First-principles data

Calculations on I1 Ni1 Se1 (P3m1, trigonal) with r2SCAN+rVV10 yield a ΔHf of -0.16 eV/atom. Calculations on PbS (R3) with GGA-PBE yield a ΔHf of -0.42 eV/atom. In the lab, PbS (Fm-3m) shows a formation enthalpy of -100.4 kJ/mol, or -0.5203 eV/atom (298 K). With GGA-PBE, we obtain for O8 P2 Pb3 (C2/m, monoclinic) a ΔHf of -1.86 eV/atom. Experiment gives O8 P2 Pb3 (C2/c) a formation enthalpy of -620.3 kcal/mol (single crystal, 298 K). Calculations on La4 Pt3 Si2 Te2 (Imm2, orthorhombic) with GGA-PBE yield a ΔHf of -1.26 eV/atom. Calculations on Cu6TaVS8 (P-4m2) with r²SCAN yield a ΔHf of -0.72 eV/atom. With GGA-PBE, we obtain for F6 Li1 Mn2 (P2_1/c, monoclinic) a ΔHf of -2.53 eV/atom. With r²SCAN, we obtain for Co2 Sn2 Th1 (I4/mmm, tetragonal) a ΔHf of -0.24 eV/atom. With GGA-PBE, we obtain for Be1 V3 (Pm-3n, cubic) a ΔHf of 0.00 eV/atom. Calculations on TeO2 (P41212) with r²SCAN yield a ΔHf of -0.97 eV/atom. Experiment gives TeO2 (orthorhombic, Pbca) a formation enthalpy of -323 kJ/mol. Calculations on Al2O3 (Pbcn) with HSE yield a ΔHf of -3.05 eV/atom. In experiments on Al2O3 (corundum, R-3c), the formation enthalpy is -3.4735 eV/atom (single crystal, 298.15 K, combustion calorimetry). Calculations on Co2Mn2O5(OH)3 (Pm) with r²SCAN yield a ΔHf of -1.49 eV/atom. Calculations on Y3Ga5 (Fdd2) with GGA-PBE yield a ΔHf of -0.56 eV/atom. With r²SCAN, we obtain for SmTl (Pm-3m) a ΔHf of -0.50 eV/atom. With r²SCAN, we obtain for Ca1 O3 Pt1 (Cmcm, orthorhombic) a ΔHf of -1.79 eV/atom. Calculations on RbTiCl4 (Cmc21) with r2SCAN+U+rVV10 yield a ΔHf of -2.01 eV/atom. With GGA-PBE, we obtain for Co4 Fe1 (Pnma, orthorhombic) a ΔHf of 0.03 eV/atom. With GGA-PBE, we obtain for Hg5 Na13 (I4/m, tetragonal) a ΔHf of -0.17 eV/atom. With GGA-PBE, we obtain for Ca2 O6 Sc1 Ta1 (P2_1/c, monoclinic) a ΔHf of -3.20 eV/atom. Calculations on LiRu2Sn (Fm-3m) with r²SCAN yield a ΔHf of 0.06 eV/atom. With r2SCAN+U, we obtain for Ag1 Ba1 Fe1 La1 O5 (Pmmm, orthorhombic) a ΔHf of -2.25 eV/atom. Calculations on B2 Ni7 Tm3 (R-3m, rhombohedral) with GGA-PBE yield a ΔHf of -0.54 eV/atom. With r²SCAN, we obtain for Ir4 Ni4 Si1 Ta1 (P-4m2, tetragonal) a ΔHf of -0.41 eV/atom. Calculations on Ba1 Mn1 O2 (P2_1/m, monoclinic) with r2SCAN+U yield a ΔHf of -2.35 eV/atom. With r2SCAN+rVV10, we obtain for BaCdOS (P63mc) a ΔHf of -1.92 eV/atom. Calculations on F11 Ge2 Tl3 (I4/mmm, tetragonal) with r²SCAN yield a ΔHf of -2.48 eV/atom. Calculations on F2 Li1 O2 V1 (P2_1, monoclinic) with r2SCAN+U yield a ΔHf of -2.71 eV/atom. With GGA-PBE, we obtain for Br2 Cl4 Cs2 Pt1 (I4/mmm, tetragonal) a ΔHf of -1.23 eV/atom. With r²SCAN, we obtain for Mo2 Ni6 Ta11 (Cmmm, orthorhombic) a ΔHf of -0.16 eV/atom. Calculations on Ba1 F4 Pt1 (I4/mcm, tetragonal) with GGA-PBE yield a ΔHf of -2.47 eV/atom. With HSE06+D3, we obtain for Al4 As2 S1 Si1 (I-42m, tetragonal) a ΔHf of -0.46 eV/atom. Calculations on Ge4 S1 Se1 Te2 (P1, triclinic) with GGA-PBE yield a ΔHf of -0.14 eV/atom. With r2SCAN+rVV10, we obtain for Lu1 Rb1 Se6 Sn2 (P1, triclinic) a ΔHf of -0.96 eV/atom.